| Compound | Space group | Theory | Remark | Result |
|---|---|---|---|---|
| VTiSn2C4 | P3m1, no. 156 | HSE06 | - | calculated band gap 0.00 eV |
| Si4GeSn3 | Pmm2 | r2SCAN | without LO-TO splitting | top optical phonon 429 cm⁻¹ |
| Rb2Cu2SSe | Amm2 | PBEsol | doubtful | hole mass (harmonic mean over directions) 0.565 m_e |
| CsNa2I3 | P-3m1, no. 164 | PBEsol | - | static permittivity 6.9 |